1. Ni2Ru5 (R-3m), (11-20) face, film thickness 5.3 Å: PET-OMat-S (machine-learned potential) specific surface energy 2.52 J m⁻²
2. BiCl6CoRb (P312), (11-20) face, film thickness 6.7 Å: LDA calculated band gap 0.36 eV
3. InNbO4 (P2/c), Ag substituting for Nb, 1 in 4: HSE06 calculated largest gap near E_F 2.440 eV, calculated ε(lowest unoccupied) − ε(highest occupied) 2.024 eV
4. Mg2TiPd9 (P4/mmm), W substituting for Ti, 1 in 4: optPBE-vdW (remark: doubtful) substitutional energy 1.93 eV
5. SrCoAsO6 (P312): HSE06 highest spin moment of any atom 1.653 Bohr magnetons
6. Fe3Ni4Pt (Cmmm): PBEsol net spin moment 1.40 Bohr magnetons per atom
7. CsSnS3, (110) film, about 7 Å thick, with O for the outermost S: TM IP 4.76 eV
8. Zn3Al2O6 (R3m), neutral Zn vacancy (site 2 of 3), 44-atom cell: r²SCAN average outward breathing displacement of the defect's nearest neighbours 0.119 Å, largest host-atom relaxation distance 0.125 Å
9. Cu3NbS2Te2 (Cmm2), Cl on the Te site, substitution level 1/8: r²SCAN total magnetization of the cell 1 Bohr magnetons, highest spin moment of any atom 0.564 Bohr magnetons
10. Zn2SiO4-V (Imma): r2SCAN50 calculated largest gap near E_F 7.844 eV, calculated ε(lowest unoccupied) − ε(highest occupied) 7.844 eV [observed: Zn2SiO4 (willemite, R-3): band gap = 5.4 eV]
11. MoN4Ti4 (I4/m): HISS density of states within about 0.2 eV of the Fermi energy 0.180 states/eV per atom
12. BaPd2Ge (R-3m), (11-20) surface, 4.4 Å film: rMS-RPBEl workfunction 3.13 eV
13. AgNi8Y3 (R3m): PBEsol density of states within about 0.4 eV of the Fermi energy 0.843 states/eV per atom
14. Ge3Sc10Te3 (P-62m), neutral antisite Ge on the Te sublattice, cell size N_atoms = 32: vdW-DF3-opt2 density of states within about 0.4 eV of the Fermi energy 0.827 states/eV per atom
15. ThZrTiO6 (Cm), (010) surface, 3.9 Å film: HSE06 IP 7.73 eV
16. I5LiNa4 (Immm), (100) face, film thickness 8.9 Å: PET-MAD-S 1.6 (machine-learned potential) specific surface energy 0.23 J m⁻²
17. CaCo2As2 (P4/nmm), (100) surface, 8.1 Å film: r²SCAN (remark: doubtful: it includes the strain energy of another functional's geometry) specific surface energy 0.97 J m⁻²
18. Rh3Sn4, film, in (100) orientation,, ~12 Å thick, outermost Rh replaced by Cu: HSE06 density of states within about 0.2 eV of the Fermi energy 0.466 states/eV per atom
19. La4OSn2 (I4/mmm), (100) face, film thickness 12.1 Å: HSE12s workfunction 2.83 eV
20. Al3GaSc12 (P4/mmm), neutral Sc vacancy (site 5 of 5), cell size N_atoms = 32: HISS density of states within about 0.4 eV of the Fermi energy 0.979 states/eV per atom
21. B2 CoSc, W on the Sc site, substitution level 1/16: r²SCAN (remark: doubtful: the moment doesn't fit the electron count, so bands are partly filled on this k-mesh) calculated ε(lowest unoccupied) − ε(highest occupied) 0.000 eV
22. As4Ca2MnNi3 (C222): PBEsol lattice parameter a 5.763 Å, b-axis lattice constant 5.781 Å, unit cell dimension c 9.749 Å
23. CaNi4Si2 (P42/mnm), (001) surface, 7.2 Å film: SCAN+rVV10 (remark: doubtful: it includes the strain energy of another functional's geometry) specific surface energy 2.19 J m⁻²
24. Ca2HfN4Ta (P2/m): optB88-vdW density of states within about 0.4 eV of the Fermi energy 0.202 states/eV per atom
25. Nb4Pd3Pt9 (Cm): BEEF-vdW density of states within about 0.4 eV of the Fermi energy 0.606 states/eV per atom, energy of mixing ΔE_mix (reference states: NbPt3 and NbPd3, both in space group Pmmn) -14.74 meV per atom
26. Na6FeS4 (P63mc), Cu substituting for Fe, 1 in 4: PBEsol density of states within about 0.4 eV of the Fermi energy 0.259 states/eV per atom, spin polarization ratio near the Fermi energy -87.87 %, total magnetization of the cell 13 Bohr magnetons, highest spin moment of any atom 3.266 Bohr magnetons
27. Ag3Al5 (P-4m2), Zn on the Ag site (next to 4 Ag and 8 Al), substitution level 1/12: r²SCAN lattice parameter a 4.033 Å, unit cell dimension c 8.098 Å, mean distance between the dopant and its 12 nearest neighbours 2.840 Å, lattice volume change on a per-atom basis -0.338 %
28. VRu3 (Pm-3m): rMS-RPBEl calculated band gap 0.00 eV
29. Br5Li3Tl2 (C2/m), (010) face, film thickness 6.3 Å: r²SCAN specific surface energy 0.23 J m⁻²
30. AsCo4Sb3 (Pmm2), neutral antisite Co on the Sb sublattice (site 2 of 3), cell size N_atoms = 32: PBEsol average outward breathing displacement of the defect's nearest neighbours -0.062 Å, largest host-atom relaxation distance 0.086 Å
31. Ge2La2Mg (P4/mbm), neutral La self-interstitial, 30-atom host supercell, chemical potentials taken from the elemental phases: MS2 (remark: doubtful: it includes the strain energy of another functional's geometry) formation energy E_f 2.28 eV
32. FeCoB2 (Amm2): PBEsol density of states within about 0.4 eV of the Fermi energy 0.755 states/eV per atom, spin polarization ratio near the Fermi energy -16.31 %, highest spin moment of any atom 0.800 Bohr magnetons